## amorphous Al3O3N, reaction Al-O + HBr → Al-Br + H-O of one molecule with one Al-O bond, mean over 2 typical bonds
PBE0-D3(BJ) on r2SCAN+rVV10 geometries results
remark: barely checked against measurements; a learned potential made the glass; probably about 0.2 eV too low, to judge by coupled cluster on molecules; the search is unsure in glasses with a metal; many such bonds gave no path; the molecule may have easier ways to react; at some sites the attacked bond doesn't fully break
saddle-point energy (isolated molecule + pristine glass taken as zero): 4.15 eV

## TiSi2O6 with an amorphous structure, reaction Si-O + H2O → Si-OH + H-O of one molecule with one Si-O bond, attack on the Si of one SiO4 unit, at a 1.64 Å bond selected for a low-lying product, leaving O shared by 1 Si and 1 Ti at an angle of 140°
r2SCAN on r2SCAN+rVV10 geometries results
remark: barely checked against measurements; a learned potential made the glass; probably about 0.2 eV too low, to judge by coupled cluster on molecules; the search is unsure in glasses with a metal
saddle-point energy (isolated molecule + pristine glass taken as zero): 0.28 eV

## HfSiO4 with an amorphous structure, reaction Hf-O + HBr → Hf-Br + H-O of one molecule with one Hf-O bond, one representative bond of length 2.11 Å between the attacked Hf (bound to 6 O) and the departing O (bound to 1 Si and 2 Hf, at 92° and 135° to the bond)
PBE0-D3(BJ) on r2SCAN+rVV10 geometries results
remark: barely checked against measurements; a learned potential made the glass; probably about 0.2 eV too low, to judge by coupled cluster on molecules; the search is unsure in glasses with a metal; the attacked bond doesn't fully break
saddle-point energy (isolated molecule + pristine glass taken as zero): 1.47 eV

## amorphous organosilicate dielectric (SiCOH) with a CH2 bridge fraction of 0.25 (model composition Si32C16O48H32), reaction Si-O + CH3OH → Si-OCH3 + H-O of one molecule with one Si-O bond, scission of a representative 1.62 Å bond, with 3 O and 1 C around the attacked silicon and 2 Si subtending 133° at the leaving oxygen
r2SCAN on r2SCAN+rVV10 geometries results
remark: barely checked against measurements; the glass is a bond-switching model; probably about 0.2 eV too low, to judge by coupled cluster on molecules; the highest of 2 saddles
saddle-point energy (isolated molecule + pristine glass taken as zero): 2.26 eV
energy barrier relative to the most stable pre-reaction complex at the bond: 2.62 eV

## MgSiO3 with an amorphous structure, reaction Mg-O + NH3 → Mg-NH2 + H-O of one molecule with one Mg-O bond, at one 1.91 Å bond chosen for a low-lying TS, where the attacked Mg has 5 O neighbors and the leaving O has 1 Si and 2 Mg, at 88° and 170° to the bond
r2SCAN+rVV10 results
remark: barely checked against measurements; a learned potential made the glass; other bonds change too; probably about 0.2 eV too low, to judge by coupled cluster on molecules; the search is unsure in glasses with a metal; the attacked bond doesn't fully break
saddle-point energy (isolated molecule + pristine glass taken as zero): -0.02 eV

## a-Si:H with 10 at.% H (H12Si108 model), reaction Si-Si + HCl → Si-Cl + H-Si of one molecule with one Si-Si bond, at one typical 2.29 Å bond, attacked Si bonded to 1 H and 3 Si, leaving Si bonded to 4 Si at 103°, 113° and 123° to the bond
r2SCAN on r2SCAN+rVV10 geometries results
remark: barely checked against measurements; a learned potential made the glass; some cells of the glass have a lower form; probably about 0.2 eV too low, to judge by coupled cluster on molecules; the attacked bond doesn't fully break
saddle-point energy (isolated molecule + pristine glass taken as zero): 1.36 eV

## amorphous SiOCN with 11% H (modelled as Si40O40N18C10H14), reaction Si-N + HBr → Si-Br + H-N of one molecule with one Si-N bond, at one 1.75 Å bond picked for a low transition state and for a low product, with the attacked Si bonded to 2 O and 2 N, and the leaving N to 3 Si at angles of 125° and 126° to the bond
r2SCAN+rVV10 results
remark: barely checked against measurements; the glass is a bond-switching model; probably about 0.2 eV too low, to judge by coupled cluster on molecules; the highest of 2 saddles
saddle-point energy (isolated molecule + pristine glass taken as zero): 0.30 eV
energy barrier relative to the most stable pre-reaction complex at the bond: 0.88 eV

## amorphous SiO2 with one OH group to six Si (modelled as Si36O75H6), reaction Si-O + H2S → Si-SH + H-O of one molecule with one Si-O bond, mean over 3 typical bonds
rev-vdW-DF2 on r2SCAN+rVV10 geometries results
remark: barely checked against measurements; the glass is a bond-switching model; probably about 0.2 eV too low, to judge by coupled cluster on molecules; at some sites the attacked bond doesn't fully break
saddle-point energy (isolated molecule + pristine glass taken as zero): 2.09 eV
energy barrier relative to the most stable pre-reaction complex at the bond: 2.17 eV